DFT results

rhombohedral ordered CdS0.2Se0.8 (space group R3m) / PET-OMat-S (machine-learned potential) / formation energy -0.62 eV/atom
orthorhombic Sr2Ru4GaGeAs2 (space group Amm2) / SCAN+rVV10 / formation energy -0.65 eV/atom
triclinic MgCdSn2P2As2 (space group P1) / PBEsol / formation energy -0.19 eV/atom
rhombohedral In2Al2AsSb3 (space group R3m) / optB88-vdW / formation energy -0.20 eV/atom
Li3PSe4 (space group I-42m) / HSE06 / formation energy -0.87 eV/atom
rhombohedral CuAlSn2O6 (space group R3) / BLYP / formation energy -1.70 eV/atom
trigonal CaIn2Ge2 (space group P-3m1) / r²SCAN / formation energy -0.37 eV/atom
monoclinic Mg4STe2Se (space group Pm) / vdW-DF-C09 / formation energy -1.09 eV/atom